1. the gas-phase oxidative addition MoI4 + CH3OH → MoH(CH3O)I4: r2SCAN-D4//ωB97X-D3(BJ) (remark: the same calculation in ωB97M-V missed its lab check on activation energies; spin-contaminated) enthalpy barrier at 298 K with respect to the free reactants on the singlet potential energy surface 153.2 kJ mol⁻¹
2. vapor-phase conversion of IrH(PF3)3 into IrH2(OH)(PF3)3 via H2O oxidative addition: PBE0-D3(BJ)//ωB97X-D3(BJ) (remark: the same calculation in ωB97M-V missed its lab check on activation energies) enthalpy barrier at 298 K with respect to the free reactants on the singlet potential energy surface 96.8 kJ mol⁻¹
3. gas-phase ligand exchange MoH2(EtCp)2 + SiH2Cl2 → MoH(EtCp)2Cl + SiH3Cl: PBE0-D3(BJ)//ωB97X-D3(BJ) (remark: not checked against measurements) enthalpy barrier at 298 K with respect to the free reactants on the singlet potential energy surface 110.3 kJ mol⁻¹
4. the gas-phase ligand exchange AlH(CH3)Cl + SiH4 → AlH2Cl + SiH3CH3: CCSD(T)//ωB97X-D3(BJ) (remark: not checked against measurements) enthalpy barrier at 298 K with respect to the free reactants on the singlet potential energy surface 103.3 kJ mol⁻¹
5. the gas-phase protolysis TaBr3Cl2 + HCl → TaBr2Cl3 + HBr: CCSD(T)//ωB97X-D3(BJ) (remark: the same calculation in ωB97M-V missed its lab check on activation energies; its basis overbinds saddles with such heavy atoms, so the barrier is probably too low) enthalpy barrier at 298 K with respect to the free reactants on the singlet potential energy surface 13.9 kJ mol⁻¹
6. protonolysis reaction NbHCl4(g) + H2(g) → NbH2Cl3(g) + HCl(g): r2SCAN-D4//ωB97X-D3(BJ) (remark: the same calculation in ωB97M-V missed its lab check on activation energies; the saddle lies below the separated products) enthalpy barrier at 298 K with respect to the free reactants on the singlet potential energy surface 122.8 kJ mol⁻¹
7. the gas-phase reaction MoCp2 + Si(OH)(OSiH3)3 → MoH(OSi(OSiH3)3)Cp2, second reactant: a molecular model of a lone silanol; surface modeled: silica: r2SCAN-D4//ωB97X-D3(BJ) (remark: not checked against measurements) activation enthalpy at 298 K relative to the separated reactants on the triplet surface 46.4 kJ mol⁻¹
8. gas-phase protolysis MoO2(acac)2 + HCOOH → MoO2(HCOO)(acac) + Hacac, Hacac: acetylacetone (enol), acac: acetylacetonate: r2SCAN-D4//ωB97X-D3(BJ) (remark: the same calculation in ωB97M-V missed its lab check on activation energies; the saddle lies below the separated products) enthalpy barrier at 298 K with respect to the free reactants on the singlet potential energy surface -19.5 kJ mol⁻¹
9. protonolysis reaction GeCl2(NH2)2(g) + NH3(g) → GeCl(NH2)3(g) + HCl(g): PW6B95-D3(BJ)//ωB97X-D3(BJ) (remark: the same calculation in ωB97M-V missed its lab check on activation energies; the saddle lies below the separated products) enthalpy barrier at 298 K with respect to the free reactants on the singlet potential energy surface 23.9 kJ mol⁻¹
10. gas-phase reaction Zn(C2H5)2 → ZnH(C2H5) + C2H4: optB88-vdW//PBE0-D3(BJ) (remark: the same calculation in ωB97M-V missed its lab check on main-group barriers) transition-state enthalpy relative to reactants at 298 K, one step 174.1 kJ mol⁻¹
11. ligand redistribution MoI4(g) + SiH(CH3)3(g) → MoHI3(g) + SiI(CH3)3(g): r2SCAN-D4//ωB97X-D3(BJ) (remark: not checked against measurements) activation enthalpy at 298 K relative to the separated reactants on the triplet surface 79.3 kJ mol⁻¹
12. ligand redistribution Ti(CH3)Cl3(g) + SiH2I2(g) → TiCl3I(g) + SiH2ICH3(g): PW6B95-D3(BJ)//ωB97X-D3(BJ) (remark: not checked against measurements) enthalpy barrier at 298 K with respect to the free reactants on the singlet potential energy surface 82.5 kJ mol⁻¹